* amorphous HfO2 with 6.7 OH per nm², carrying the product of O-H* + Ru(dmpd)2 → O-Ru(dmpd)* + Hdmpd, reaction Ru(dmpd)* + H2 → RuH(dmpd)* + H* (with that H on an atom that held the fragment), 1.19 nm² cell: r²SCAN+rVV10 (remark: not checked against measurements; one patch of a glass that a learned potential made; the precursor's own reaction is doubtful) reaction barrier from the adsorbed state 0.92 eV, TS energy relative to separated reactants 0.52 eV